Computed values

Crystal	Space group	Case	Method	Remark	Result
hexagonal ScTe	P63/mmc	(11-20) face, 8.1 Å thick	HISS	-	density of states N(E) averaged over approximately E_F ± 0.4 eV 0.638 states/eV per atom
monoclinic Y4SnPTe2	P2/m	S replacing Te (S_Te) (site 1 of 2), 1-in-8 replacement	r2SCAN	-	density of states N(E) averaged over approximately E_F ± 0.4 eV 0.285 states/eV per atom
tetragonal Au2AgIn2Sn	P-4m2	Li replacing Au (Li_Au), 1-in-8 replacement	HSE06	-	density of states N(E) averaged over approximately E_F ± 0.4 eV 0.314 states/eV per atom
CuAl2-type FeGe2	-	Sn replacing Fe (Sn_Fe), 1-in-8 replacement	PBEsol	-	density of states N(E) averaged over approximately E_F ± 0.4 eV 0.583 states/eV per atom; electron spin polarization in an energy window around E_F -15.82 %; net spin magnetisation per cell 4.968 μB; largest single-site spin moment (m_max) 1.599 μB
SrLaIr	P21/m	Au substituting for Ir, 1 in 8	PBEsol	-	density of states N(E) averaged over approximately E_F ± 0.4 eV 0.621 states/eV per atom
orthorhombic Sr2CaPdAl3Ge2	Amm2	-	HSE06	-	density of states N(E) averaged over approximately E_F ± 0.4 eV 0.350 states/eV per atom; Voigt–Reuss–Hill shear modulus 42.03 GPa; Young's modulus (Voigt–Reuss–Hill average) 102.3 GPa; maximum phonon frequency at Γ (simulation cell) 295.2 cm^-1; mixing enthalpy with respect to P-62m Ca3PdAl3Ge2 and P-62m Sr3PdAl3Ge2 4.327 meV atom⁻¹; ν (Hill average) 0.217
cubic RhPtSi	F-43m	-	r2SCAN	-	density of states N(E) averaged over approximately E_F ± 0.4 eV 0.314 states/eV per atom
orthorhombic SrCu2Al3	Cmcm	Sn replacing Al (Sn_Al) (7-fold site), 1-in-12 replacement	HSE06	-	density of states N(E) averaged over approximately E_F ± 0.4 eV 0.177 states/eV per atom
monoclinic ordered Sn0.5Ge2.5C	Cm	Al replacing C (Al_C) (next to 2 Ge and 2 Sn), 1-in-8 replacement	HSE06	-	density of states N(E) averaged over approximately E_F ± 0.4 eV 0.126 states/eV per atom
tetragonal Mo3Cr	P4/mmm	W replacing Mo (W_Mo) (14-fold site), 1-in-24 replacement	r²SCAN+SOC	-	density of states N(E) averaged over approximately E_F ± 0.4 eV 0.639 states/eV per atom
tetragonal SrLaRu2Ge2	P4mm	Zn replacing Ge (Zn_Ge) (site 1 of 2), 1-in-8 replacement	r2SCAN	-	density of states N(E) averaged over approximately E_F ± 0.4 eV 0.574 states/eV per atom
Fe3Pt4In	Pmmm	-	r²SCAN+rVV10	-	density of states N(E) averaged over approximately E_F ± 0.4 eV 0.566 states/eV per atom; electron spin polarization in an energy window around E_F -54.87 %; largest single-site spin moment (m_max) 3.337 μB
T′-phase La2CuO4	-	Gd replacing La (Gd_La), 1-in-10 replacement	HSE06	-	density of states N(E) averaged over approximately E_F ± 0.4 eV 0.000 states/eV per atom; net spin magnetisation per cell 4 μB; largest single-site spin moment (m_max) 6.928 μB
Zr5Ti3N8	Cmm2	-	PBEsol	-	density of states N(E) averaged over approximately E_F ± 0.4 eV 0.374 states/eV per atom
Ga4N2PAs	Pm	-	PBEsol+D3(BJ)	-	density of states N(E) averaged over approximately E_F ± 0.4 eV 0.090 states/eV per atom
NbMo3Se6Te2	P1	-	r²SCAN+D3(BJ)-ATM	-	density of states N(E) averaged over approximately E_F ± 0.4 eV 0.302 states/eV per atom
LaIrCoP2	I-4m2	-	PBEsol	-	density of states N(E) averaged over approximately E_F ± 0.4 eV 0.651 states/eV per atom
SrMg2Rh	R3m	neutral Mg-on-Rh antisite, 32-atom cell	PBEsol	-	density of states N(E) averaged over approximately E_F ± 0.4 eV 0.559 states/eV per atom
Sr4Mg2In6Al7Cd	C2	close pair	HSE06	-	density of states N(E) averaged over approximately E_F ± 0.4 eV 0.233 states/eV per atom
hexagonal TiS	P-6m2	-	LDA	-	density of states N(E) averaged over approximately E_F ± 0.4 eV 0.375 states/eV per atom
triclinic HfZr2S3Te3	P1	-	HSE06+D3(BJ)	-	density of states N(E) averaged over approximately E_F ± 0.4 eV 0.125 states/eV per atom
BaMg6Ag2	P4/mmm	In substituting for Mg (site 2 of 3), 8.33% In	LDA	-	density of states N(E) averaged over approximately E_F ± 0.4 eV 0.492 states/eV per atom
tetragonal MgLaRhSi2	I-4m2	Zn replacing Si (Zn_Si), 1-in-10 replacement	PBEsol	-	density of states N(E) averaged over approximately E_F ± 0.4 eV 0.586 states/eV per atom
Mg2La3C	P2/m	-	mBEEF	doubtful: the average over energy may be far from the value at the Fermi level itself, and can even change the other way	density of states N(E) averaged over approximately E_F ± 0.4 eV 0.773 states/eV per atom